DFT results

Compound	Case	Functional	Remark	Result
Si(110) slab with H atoms on the remaining surface sites	band of the bend of SiH bonded to Ge and two Si (2 modes per cell) at the reacting site before the step SiH4(g) → SiH3* + H* (at two bonded surface atoms (bare Ge and bare Ge)), computational cell 1.3 nm² in area	PBEsol	-	intensity-weighted band center in the harmonic approximation 583 cm⁻¹
hydroxylated (101) face of α-cristobalite SiO2 with 4.9 OH nm⁻² present as single silanols	band of the antisymmetric C-H stretch of CH3 bonded to N (the highest in wavenumber of 3 such; one mode per cell) at the reacting site after the step O-H* + Mo(NtBu)2(NMe2)2 → O-Mo(NtBu)2(NMe2)* + HNMe2, computational cell 1.6 nm² in area	r2SCAN+rVV10	such values missed their lab check in r2SCAN+rVV10; the product may have lower forms	harmonic frequency 3118 cm⁻¹; ν_anh (Morse estimate) 2982 cm⁻¹; harmonic freq. (deuterated, H → D) 2308 cm⁻¹